First-principles data

- +2 charged peroxide defect (self-trapped holes) in amorphous indium gallium zinc oxide (In:Ga:Zn = 3:2:1), on atoms no more than a few Å from an O site at the VB top that originally had one Zn–O bond of 1.90 Å and In–O bonds of 2.08 and 2.10 Å: HISS (remark: a learned potential made the glass; not checked against measurements, and a related check on crystals missed; one site in one model) (0/+2) transition level below the conduction band 1.90 eV, (0/+2) transition level above the valence band 1.47 eV
- (01$\bar{1}$2) surface of α-AlF$_3$ at its hexacoordinate site, ligand transfer F* + CCl4 → Cl* + CFCl3, which hands Cl to a top Al atom (originally bonded to 6 F), periodic surface cell, 1.92 nm² in area: transition-state theory on HSE06-D3(BJ)//r2SCAN+rVV10 (remark: r2SCAN+rVV10 missed its lab check on barriers; a higher saddle may lie on the way; the barrier may be largely the molecule's release from another site; the saddle may be that of another motion) log10 of the rate in s⁻¹ at which a free site reacts over the barrier with the gas at 1 Torr, 150 °C -2.9, log10 of the rate in s⁻¹ at which a free site reacts over the barrier with the gas at 1 Torr, 250 °C -2.0, log10 of the rate in s⁻¹ at which a free site reacts over the barrier with the gas at 1 Torr, 350 °C -1.4, common logarithm of the elementary-step rate constant in s⁻¹ at 150 °C, referenced to the adsorbed state 2.6, common logarithm of the elementary-step rate constant in s⁻¹ at 250 °C, referenced to the adsorbed state 4.6, common logarithm of the elementary-step rate constant in s⁻¹ at 350 °C, referenced to the adsorbed state 5.9
- gaseous BiH2(OtBu): PBE0-D3(BJ) r(Bi-H) between the central atom and the ligand 1.801 Å, r(Bi-O) between the central atom and the ligand 2.066 Å, central Bi atomic charge from intrinsic atomic orbitals 0.73 e, net atomic charge of the central bismuth atom by Bader partitioning 1.20 e
- amorphous In-Zn oxide (In:Zn = 1:1), Zn atom (with a share of the trapped electrons; neighbours O at 1.90, 1.94 and 1.97 Å; nearest metal Zn at 3.04 Å; 2.55 Å from the defect) at an O vacancy (charge 0; the missing O was bonded to 3 In and 1 Zn; nearest metals In at 2.0 Å, In at 2.4 Å, Zn at 2.6 Å, In at 2.8 Å and Zn at 3.4 Å): DFT (r2SCAN) (remark: a learned potential made the glass) change in s-orbital occupation in the atomic sphere relative to the same atom in the defect-free structure 0.05
- native copper oxide modeled as Cu$_2$O(100) with 5.6 bridging OH nm⁻², reaction [C6H6N]* + HfCl4 → Cl* + [C6H6N]HfCl3 at a full inhibitor layer of aniline (bound by aniline + OH* → C6H6N* + H2O; 4.2 per nm²), 1.43 nm² of surface per supercell: optB88-vdW//r2SCAN+rVV10 (remark: not checked against measurements; from a constrained structure, not a true saddle) transition-state energy referenced to the reactants at infinite separation 1.07 eV, activation energy E$_a$ referenced to the adsorbed state 1.61 eV
- bare Cu(111), reaction AlMe2(OiPr) → C5H12AlO* + H* (by C-H scission; AlMe2(OiPr) = isopropoxodimethylaluminium) at a full inhibitor layer of acetylacetone (enol) (bound by Hacac → C5H7O2* + ½ H2; 2.7 per nm²), 1.48 nm² cell: r2SCAN+rVV10 (remark: the inhibitors move aside, over an unknown barrier) d(C–H) of the reacting pair at the TS 1.88 Å, d(H–Cu) of the reacting pair at the TS 1.61 Å, d(C–Cu) of the reacting pair at the TS 2.10 Å
- amorphous Y2O3, reaction Y-O + HF → Y-F + H-O of one molecule with one Y-O bond, at one 2.18 Å bond picked for a low product, with the attacked Y bonded to 6 O, and the leaving O to 3 Y at angles of 98° and 110° to the bond, in the product: r2SCAN+rVV10 (remark: a learned potential made the glass; other bonds change too; the molecule falls apart with no barrier; the attacked bond doesn't fully break) Bader charge on Y at the site of attack 2.21 e, Bader charge of the leaving oxygen -1.44 e, Bader charge q of the F from the incoming molecule -0.85 e, partial charge (Bader) on the transferred H 0.64 e
- Sc-doped polar orthorhombic ZrO$_2$ (Pca2₁) with Sc on 6.25% of cation sites and charge-compensating vacancies on 1.56% of O sites, (111) film with ε$_{xx}$ = ε$_{yy}$ = 0% in the film plane, one Zr$_{30}$Sc$_2$O$_{63}$ SQS supercell, homogeneous reversal via space group Pbcm, O atoms traversing the cation planes: HSE06 on r2SCAN+rVV10 geometries (remark: not checked against measurements) polarization reversal barrier 163.8 meV per formula unit
- Al [Fm$\bar{3}$m, No. 225], decohesion at a (111) layer of lanthanum atoms substituting for aluminum, La areal density 3.63 nm⁻², i.e. 1 per 4 in-plane primitive cells, uncharged cell, interlayer spacing 2.30 Å at the cut: PBEsol on rescaled r2SCAN geometries (remark: not checked against measurements; the guests by themselves already part the crystal) ideal work of separation to form two relaxed surfaces 1.206 J m-2
- Si2=N• dangling bond near the Si$_3$N$_4$/Si(001) interface, 0.7 Å on the silicon side of interface no. 1: DFT (r2SCAN) (remark: one site in one model; one charge is only metastable; the same calculation in HSE06 failed its lab check) (+1/-1) charge transition level above the Si VBM -0.26 eV
- chlorinated monoclinic HfO$_2$($\bar{1}$11) at 2.3 terminal plus 6.9 bridging Cl per nm², etch step *HfCl2 + *O + HF(g) + HF(g) → *HfCl2-F + *O-H + HF(g) (HF splitting its H-F bond over HfCl2 and O, with a second HF as the proton's relay), at a site where one Hf atom starts bonded to O at 1.98, O at 2.03, O at 2.06, O at 2.17, O at 2.31, Cl at 2.42, Cl at 2.73 Å, 1.31 nm² cell: transition-state theory on RPBE//r2SCAN+rVV10 (remark: not checked against measurements; a higher saddle may lie on the way; includes the strain of a crowded layer) common logarithm of the elementary-step rate constant in s⁻¹ at 25 °C, referenced to the adsorbed state -24.1
- pre-reaction complex of the gas-phase oxidative addition Ni(CO)$_3$ + NH$_3$ → NiH(NH$_2$)(CO)$_3$, singlet spin state: PBE0-D3(BJ)//ωB97X-D3(BJ) (remark: not checked against measurements) enthalpy relative to the separated reactants at 298 K -58.2 kJ mol⁻¹
- gaseous CoS2, name: cobalt disulfide: binary-encounter-Bethe (BEB) theory on Hartree-Fock orbitals with an ωB97M-V threshold (remark: not checked against measurements; Hartree-Fock's electronic state may differ from DFT's; a ground state's spin is unsure) 70 eV total electron ionisation (EI) cross-section 10.3 Å², 100 eV total electron ionisation (EI) cross-section 9.71 Å², 200 eV total electron ionisation (EI) cross-section 7.57 Å², 500 eV total electron ionisation (EI) cross-section 4.50 Å², 1000 eV total electron ionisation (EI) cross-section 2.76 Å²
- O interstitial near the amorphous HfO$_2$/amorphous InGaZn$_4$O$_7$ interface, 3.1 Å into the amorphous InGaZn4O7 from interface 1, bonded to 1 Ga + 1 In + 2 Zn at charge 0, bonded to 1 Ga + 1 In + 2 Zn at charge -2: HISS (remark: one site in one model; includes a wider rearrangement of the stack; the same calculation in HSE06 missed its lab check) effective correlation energy U for defect charge q = -1 -0.77 eV
- single Zr atom on freestanding 1T-HfS$_2$ monolayer with two S vacancies at nearest sites on opposite faces, adsorbed state, relaxed: r2SCAN+rVV10 Bader charge on the Zr atom 1.36 e, m$_{Hirshfeld}$(Zr) 0.06 μB, spin moment of the whole cell (N↑ − N↓) 2 μB, nearest-neighbor Zr–S distance 2.42 Å, nearest-neighbor Zr–Hf distance 3.10 Å
- organosilicate glass (SiCOH) with one methyl group to each Si (modelled as Si22C22O33H66), reaction Si-CH3 + HF → Si-F + CH4 of one molecule with one Si-CH3 bond, at one 1.84 Å bond picked as typical, with the attacked Si bonded to 3 O and 1 C, and the leaving C to 3 H and 1 Si at angles of 109°, 111° and 113° to the bond, at the transition state: r2SCAN+rVV10 (remark: the glass is a bond-switching model) Bader charge on Si at the site of attack 3.19 e, Bader charge of the leaving carbon -0.73 e, Bader charge q of the F from the incoming molecule -0.80 e, partial charge (Bader) on the transferred H 0.44 e
- gaseous ReH2, name: rhenium dihydride: ωB97M-V//ωB97X-D3(BJ) (remark: not checked against measurements) vertical photodetachment energy of the anion 1.60 eV
- threefold-coordinated Si atom bonded to two N and one O, close to the Si$_4$O$_5$N$_2$/Si(001) interface, 1.9 Å into the amorphous Si4O5N2 from interface 1, total charge 0, reaction: Si• + NH3 → Si-NH2 + H: HISS (remark: one path at one site in one model; the bonds that change differ from those named; the released atom ends up bonded, not free; not checked against measurements) E$_{TS}$ − E$_{FS}$ 1.52 eV
- amorphous SiO$_2$ with 4.1×10¹⁴ OH/cm², bis(acetylacetonato)dicarbonylruthenium adsorbed on a full inhibitor layer of acetic acid (bound by AcOH + OH* → C2H3O2* + H2O; 3.4 per nm²), less one molecule per cell,, 1.45 nm² of surface per supercell: transition-state theory on r2SCAN+rVV10 (remark: not checked against measurements; one patch of a glass that a learned potential made; the slab has a lower form; with estimated vibrations) k$_B$ T² d ln k$_{des}$/dT for molecular desorption at 250 °C 0.88 eV, log10 of the attempt frequency for molecular desorption in s⁻¹ at 250 °C 18.7, 150 °C rate constant for desorption as the intact molecule, as log10(k/s⁻¹) 8.2, 250 °C rate constant for desorption as the intact molecule, as log10(k/s⁻¹) 10.3, 350 °C rate constant for desorption as the intact molecule, as log10(k/s⁻¹) 11.6
- ordered In$_{0.125}$Al$_{0.875}$N [Cm, No. 8], Ir dopant on an Al site (Ir$_{\mathrm{Al}}$), chemically ordered alloy, 4b position with a first shell of 4 N at a mean radius of 1.90 Å, μ − μ$_{element}$ = -1.17 eV for Ir and -3.06 eV for Al: r2SCAN with HSE06 band edges (remark: not checked against measurements) formation energy in the +2 charge state with the Fermi level at the valence band maximum 1.91 eV, formation energy in the +1 charge state with the Fermi level at the valence band maximum 3.31 eV, formation energy in the 0 charge state with the Fermi level at the valence band maximum 5.54 eV, formation energy in the -1 charge state with the Fermi level at the valence band maximum 8.71 eV, formation energy in the -2 charge state with the Fermi level at the valence band maximum 12.60 eV, formation energy with the Fermi level at midgap 5.54 eV
- Ge (Fd-3m) with B on 3.12% of the Ge sites (1.4×10²¹ cm⁻³), periodic array of neutral dopants, at the undoped r2SCAN lattice, no spin-orbit coupling, conduction band edge taken at L: LAK on r2SCAN geometries (remark: the same calculation in HSE06 missed its lab check) calculated Δ(E$_C$ − E$_V$) of the pristine host with the same density p of jellium-compensated holes 0.007 eV, blue shift of the absorption edge of the undoped host at the same hole concentration in jellium 0.881 eV, optical mass m$_{opt}$ with the acceptors replaced by host atoms and jellium at the same hole count 0.329 m_0, unscreened plasma frequency ħω_p (undoped host, same hole density, compensating jellium) 2.39 eV
- CF$_3$* → CF$_2$* + F* on Ir(211): rev-vdW-DF2 (remark: this method missed its lab check) reaction barrier measured from the adsorbed reactant 0.06 eV
- entrance-channel complex of the gas-phase YCl$_3$ + Si$_2$H$_6$ → YHCl$_2$ + SiH$_3$SiH$_2$Cl exchange reaction, singlet spin state: ωB97M-V//ωB97X-D3(BJ) (remark: not checked against measurements) enthalpy relative to the separated reactants at 298 K -47.4 kJ mol⁻¹
- amorphous indium gallium zinc oxide with an atomic ratio of In:Ga:Zn = 1:1:4, Ga atom (bonded to 4 O; 3.41 Å from the defect) at interstitial H (charge -1; as a hydroxyl; nearest metals Ga at 2.5 Å, Zn at 2.7 Å, In at 2.8 Å, Ga at 3.4 Å and Zn at 3.6 Å): DFT (r2SCAN) (remark: such values missed their lab check; a learned potential made the glass; metals trap two of the electrons, and in HSE06 such forms are almost never as stable as charge +1; includes a lasting rearrangement of the glass) C_Q(⁷¹Ga) 16.2 MHz, quadrupolar asymmetry parameter η$_Q$ 0.12
- Al(CH3)2Cl2 adsorbed on Al/Ir-terminated IrAl(110): RPBE//rev-vdW-DF2 (remark: the same calculation in rev-vdW-DF2 missed its lab check; some starts fell apart, so it may be short-lived) reaction energy to form it from solid aluminum and gaseous CH$_4$, HCl and H$_2$ -0.53 eV
- Ag(111) + adatom, added Ag atom (originally bonded to 3 Ag), periodic surface cell, 1.80 nm² in area: r2SCAN+rVV10 Bader partial charge on the silver atom 0.02 e, d$_{min}$(Ag–surface) 2.71 Å
- gaseous HfHCl2, name: dichlorohydridohafnium: ωB97M-V without VV10//ωB97X-D3(BJ) permanent dipole moment (PDM) 0.16 D
- Ru(0001) (clean surface), reaction Ru(tmm)(CO)3 → C7H5O3Ru* + H* (by C-H scission; Ru(tmm)(CO)3 = tricarbonyl(trimethylenemethane)ruthenium) at a full inhibitor layer of ethanol (bound by EtOH → C2H5O* + ½ H2; 5.7 per nm²), 1.57 nm² of surface per supercell: optB88-vdW//r2SCAN+rVV10 (remark: not checked against measurements; the inhibitors move aside, over an unknown barrier) ΔE, separated reactants → adsorbed products 0.33 eV
- gas-phase reaction Ge(OEt)4 + NH3 → Ge(NH2)(OEt)3 + EtOH: PBE0-D3(BJ) (remark: not checked against measurements; the barrier from the reactants' complex may be much higher) Δ‡H (one step, 298 K, from separated reactants) 62.9 kJ mol⁻¹, entropy of activation at 298 K and 1 bar (elementary step, from separated reactants) -161 J/(mol K)
- amorphous Ta$_2$O$_5$ with 4.7×10¹⁴ OH/cm², tetrakis(dimethylamido)molybdenum adsorbed, 1.27 nm² of surface per supercell: r2SCAN+rVV10 (remark: one patch of a glass that a learned potential made; the slab has a lower form) closest approach of the molecule's N to any surface Ta atom 2.16 Å, closest approach of the molecule's Mo to any surface O atom 2.12 Å, adsorption-induced elongation of the molecule's longest-stretched Mo-N bond 17 %, Q$_{Bader}$(adsorbate) 0.49 e
- W adatom on a freestanding WSi$_2$N$_4$ monolayer: r2SCAN+rVV10 (remark: not checked against measurements) defect formation energy in the neutral charge state, with the W chemical potential set by bcc W 7.98 eV
- Nb [Im$\bar{3}$m, No. 229], Fe replacing Nb at the coherent twin interface with (112) twin plane, after a lateral shift from the ideal structure: DFT (r2SCAN) Bader charge of Fe at the site nearest the fault plane -0.65 e, nearest-neighbor distance of Fe on the site nearest the fault plane 2.76 Å, QTAIM charge of Fe at a site remote from the fault -0.73 e, d$_{NN}$(Fe) far from the fault 2.786 Å, defect relaxation volume away from the fault, in the bulk-like region -6.8 Å³